crystal	symmetry	functional	volume [Å³/atom]
AgGeBO₄	No. 82	r2SCAN meta-GGA	11.9
ScMgTi₂N	No. 123	r2SCAN meta-GGA	15.8
TlAgUSe₄	No. 2	r2SCAN+rVV10	25.6
NbFe2Pd6	C2/m	r2SCAN meta-GGA	14.7
VCoPt3	C2/c	r2SCAN meta-GGA	14.1
CaFeRuAs₂	No. 119	r2SCAN meta-GGA	18.5
NaRhSi2O6	C2/c	r2SCAN meta-GGA	10.7
Ti₂MoSi	No. 123	r2SCAN meta-GGA	15.0
Cs₆CdBr₈	No. 225	r2SCAN+rVV10	47.5
Na₃(H₂SO₄)(HSO₄)₃	No. 1	r2SCAN meta-GGA	11.4
Ta2PtTe7	C2/m	r2SCAN+rVV10	27.7
Pb₄Sn₂Ta₂O₁₃	No. 44	r2SCAN meta-GGA	14.3